theta-alumina (C2/m, monoclinic), defect pair of N substituting for O and an O-site vacancy, charge 0, spin 1/2, on the O site with 3 Al at a mean 1.83 Å and the O site with 4 Al at a mean 1.93 Å, about Cs symmetry, nucleus: Al with 4 O at 1.87 to 1.95 Å and 1 N at 1.89 Å, 3.43 Å from the atom with the most spin, mean of 2 alike / r2SCAN on HSE06 geometries (remark: this charge is never the stable one) / quadrupole coupling eQVzz/h of ²⁷Al -12.4 MHz / net spin on the atom (in its Voronoi cell) 0.086 electrons
wurtzite aluminum nitride, Ti substituting for Al, charge 0, spin 1/2, about Cs symmetry, nucleus: Al with 4 N at 1.87 to 1.90 Å, 3.13 Å from the atom with the most spin, mean of 2 alike / HSE06 (remark: the sign means little, as η is near 1) / quadrupole coupling eQVzz/h of ²⁷Al -1.71 MHz / field-gradient asymmetry η 0.93